Calculated properties

formula	method	remark	defect formation energy at the boundary minus that of the same defect in bulk NiSi [eV]
diffusion of the pair of substitutional W and a vacancy on Si sites along the (011) twin boundary in MnP-type NiSi	RPBE	not checked against measurements	-0.58